r2SCAN run on rhombohedral Gd2Fe17 (space group R-3m) finished: mean Bader atomic volume of gadolinium = 16.8 Å3, mean Bader atomic volume of iron = 13.5 Å3
r²SCAN+U run on MnCrO3 (space group P-1, triclinic) finished: mean Bader atomic volume of manganese = 8.0 Å3, mean Bader atomic volume of chromium = 7.7 Å3, mean Bader atomic volume of oxygen = 11.5 Å3
r2SCAN run on Rh3Zn2Ge2 (space group R-3m, rhombohedral) finished: mean Bader atomic volume of rhodium = 16.3 Å3, mean Bader atomic volume of zinc = 13.4 Å3, mean Bader atomic volume of germanium = 13.7 Å3
r2SCAN run on zirconium monogermanide (space group Fm-3m, cubic) finished: mean Bader atomic volume of zirconium = 15.0 Å3, mean Bader atomic volume of germanium = 25.9 Å3